Computed values

Q: What does MS-PBEl give for Li5CoSeO2 (P4/mmm)?
A: The formation energy per atom is -1.37 eV per atom.

Q: What does DFT (r2SCAN) give for the Nb-Al compound Nb2Al (I4/mmm)?
A: The formation energy per atom is -0.20 eV per atom.

Q: What does RPA@r²SCAN give for KNbS3 (Amm2) (remark: doubtful: it includes the strain energy of another functional's geometry)?
A: The formation energy per atom is -1.18 eV per atom.

Q: What does SCAN give for ordered AgAl0.25Ga0.75Se2 (C2) (remark: doubtful: it includes the strain energy of another functional's geometry)?
A: The formation energy per atom is -0.53 eV per atom.

Q: What does hybrid DFT (HSE06) give for ordered Hf2.5Zr0.5GaO (Amm2)?
A: The formation energy per atom is -1.32 eV per atom.

Task: estimate the TPSS result for the Sc-Ta-Ru compound ScTaRu (Pmmm) (remark: doubtful: it includes the strain energy of another functional's geometry).
Answer: formation energy per atom -0.29 eV per atom

Q: What does PET-OMat-S (machine-learned potential) give for the V-Cu-Zn compound VCuZn2 (P4/mmm) (remark: not the ground state)?
A: The formation energy per atom is 0.05 eV per atom.

Q: What does RPA@r²SCAN give for CoGe2 (cobalt germanide) (I4/mmm)?
A: The formation energy per atom is 0.29 eV per atom.

Task: estimate the DFT (PBEsol) result for Y2Co5As2 (yttrium cobalt arsenide) (P4/mmm).
Answer: formation energy per atom -0.37 eV per atom

Q: What does OFR2 give for the Ag-Pt-Cu-Al compound AgPtCuAl5 (P4mm) (remark: doubtful: it includes the strain energy of another functional's geometry)?
A: The formation energy per atom is -0.27 eV per atom.

Q: What does hybrid DFT (HSE06) give for ordered Ge0.75Sn0.25C (Pm) (remark: doubtful: it includes the strain energy of another functional's geometry)?
A: The formation energy per atom is 0.97 eV per atom.

Task: estimate the optPBE-vdW result for MgSc2Pb2 (P4/mbm).
Answer: formation energy per atom -0.26 eV per atom

Q: What does OFR2 give for Pb5S2SeTe2 (C2/m) (remark: doubtful: it includes the strain energy of another functional's geometry)?
A: The formation energy per atom is -0.55 eV per atom.

Q: What does vdW-DF3-opt1 give for Pt2AgS4 (P2/m) (remark: doubtful: it includes the strain energy of another functional's geometry)?
A: The formation energy per atom is -0.43 eV per atom.

Task: estimate the DFT (PBEsol) result for La4Rh4AlIn (C2/m).
Answer: formation energy per atom -0.72 eV per atom

Task: estimate the DFT (LDA) result for ordered TiW0.5Mo0.5S4 (Pmm2) (remark: doubtful: it includes the strain energy of another functional's geometry).
Answer: formation energy per atom -1.17 eV per atom

Task: estimate the DFT (r2SCAN) result for Mo2RuTe4 (P-1).
Answer: formation energy per atom -0.37 eV per atom

Task: estimate the mBEEF result for TaZn2 (Fd-3m).
Answer: formation energy per atom -0.07 eV per atom

Q: What does DFT (r2SCAN) give for Zr3PO (R3) (R3 order with 62% unlike pairs)?
A: The formation energy per atom is -1.62 eV per atom.

Task: estimate the DFT (r2SCAN) result for Mn6FeGaO2 (manganese iron gallium oxide) (Fm-3m) (remark: doubtful).
Answer: formation energy per atom -0.56 eV per atom

Task: estimate the DFT (PBEsol) result for NbVB2 (niobium vanadium boride) (P-1).
Answer: formation energy per atom -0.81 eV per atom

Q: What does PET-OMat-S (machine-learned potential) give for the Pt-Ag-Cu compound PtAg3Cu4 (Pmm2)?
A: The formation energy per atom is 0.03 eV per atom.

Q: What does r²SCAN+rVV10 give for CaMgTa4O10 (calcium magnesium tantalum oxide) (Amm2) (remark: doubtful: it includes the strain energy of another functional's geometry)?
A: The formation energy per atom is -2.72 eV per atom.

Task: estimate the DFT (r2SCAN) result for Pb3P4 (lead phosphide) (P-43m).
Answer: formation energy per atom 0.33 eV per atom